Computed values

With DFT-r2SCAN, we obtain for an N dangling bond (backed by two Si) near the interface of Si3N4 on the polar faces of Al0.25Ga0.75N (2.7 Å into the amorphous Si3N4 from interface 1, the metal face, (0001), of Al0.25Ga0.75N against Si3N4, total charge +1, reaction: among the atoms of N-H + H on an anion, a step that breaks Al-H, N-H and N-H and forms H-H and N-H) (remark: one path at one site in one model; a more direct path may be much lower; only H's modes are counted; not checked against measurements) a zero-point energy of the transition state minus that of the reactant state, with hydrogen of -0.232 eV, a ΔZPE of the forward barrier for D of -0.164 eV, a zero-point energy correction to the reverse barrier for hydrogen of -0.147 eV, a zero-point correction to the reverse barrier with deuterium of -0.104 eV, a ΔZPE of reaction for H of -0.085 eV and a ΔE_ZPE (reaction, D) of -0.060 eV.